First-principles data

Crystal, Case, Method, Remark, Areal density of contacts from the film's Zr to the electrode's Al [per nm²], Shortest length of contacts from the film's Zr to the electrode's Al [Å], Mean length of contacts from the film's Zr to the electrode's Al [Å], Areal density of contacts from the film's Hf to the electrode's Al [per nm²], Shortest length of contacts from the film's Hf to the electrode's Al [Å], Mean length of contacts from the film's Hf to the electrode's Al [Å]
a shorted capacitor of tetragonal (P42/nmc) Hf0.5Zr0.5O2 (100) between RuAl(110) electrodes, "8 cation planes thick, ordered alloy, clamped to the polar phase's lattice, pseudocubic indices, fourfold axis in the plane along the polar phase's long axis, CsCl-type RuAl strained to fit the film, abrupt single-domain model, at the wider of its two interfaces", r2SCAN+rVV10, not checked against measurements, 5.0, 2.87, 3.02, 6.3, 2.97, 3.20